Simulation summary

the Pt-Zn-Ga compound Pt$_{5}$Zn$_{4}$Ga (space group P4/mmm) was studied in DFT-r2SCAN, where its heat of formation equals -0.62 eV per atom.

Within r2SCAN+rVV10, La$_{4}$SiBi$_{2}$ (space group I$\bar{4}$2d) is found to have a heat of formation of -1.01 eV per atom.

the radium uranium plutonium oxide Ra$_{2}$UPuO$_{6}$ (space group Fm$\bar{3}$m) was studied in r2SCAN+U, where its heat of formation equals -3.40 eV per atom.

the rubidium strontium plutonium oxide Rb$_{3}$SrPu$_{2}$O$_{9}$ (space group Cm) was studied in r2SCAN+U, where its heat of formation equals -2.48 eV per atom.

Within DFT-r2SCAN, La2MnIn8 (space group P4/mmm) is found to have a heat of formation of -0.45 eV per atom.

Within r2SCAN+rVV10, the rubidium sodium magnesium bromide Rb$_{3}$Na$_{3}$MgBr$_{8}$ (space group R$\bar{3}$m) is found to have a heat of formation of -1.83 eV per atom.

niobium(IV) oxide (space group C2) was studied in DFT-r2SCAN, where its heat of formation equals -2.69 eV per atom. Measurements on NbO2 (I41/a) find a formation enthalpy of -2.751 eV/atom (298 K).

the V-Ni-Rh compound V$_{5}$NiRh$_{4}$ (space group Pmmm) was studied in DFT-r2SCAN, where its heat of formation equals -0.35 eV per atom.